{"compound": "TaNi3 (010)/BAs (100) interface, coincidence cell 2", "method": "r²SCAN+rVV10", "shortest nearest-neighbor distance across the interface [angstrom]": 2.04, "interface dipole potential [eV]": -1.12}
{"compound": "Pnma Ni3B(010) on F-43m BeTe(110)", "method": "r²SCAN+rVV10", "shortest nearest-neighbor distance across the interface [angstrom]": 2.09, "interface dipole potential [eV]": 0.407}
{"compound": "Ti3AlN (100)/SnO2 (100) interface, coincidence cell 3", "method": "r²SCAN+rVV10", "shortest nearest-neighbor distance across the interface [angstrom]": 1.79, "interface dipole potential [eV]": -2.11}
{"compound": "P63/mmc Ti(0001) on F-43m AlSb(111)A, fit 2", "method": "r²SCAN+rVV10", "shortest nearest-neighbor distance across the interface [angstrom]": 2.67}